1. low-cristobalite SiO2 (101) facet terminated by single silanols at 4.9/nm², O atom (in H5HfO3Si; bonded to Si and Hf) of the adsorbed product of the step Hf-O-H* + SiH3(NiPr2) → Hf-O-SiH3* + HNiPr2 (earlier: HfCl4 binds at O-H and loses Cl as HCl, then H2O replaces the grafted group's Cl with OH, releasing HCl (three times)), coverage 0.61 × 10¹⁴ cm⁻²: r²SCAN ΔSCF on r²SCAN+rVV10 geometries (remark: its lab check passed, but had no case like this; the product may have lower forms) core-level O 1s binding energy (from the vacuum level of the adsorbate-free surface, calibrated to one measured line) 537.13 eV, core-level O 1s binding-energy shift (relative to the substrate's own line) -0.84 eV, initial-state part of the O 1s shift (relative to the substrate's own line) -0.49 eV, final-state (screening) part of the O 1s shift (relative to the substrate's own line) -0.35 eV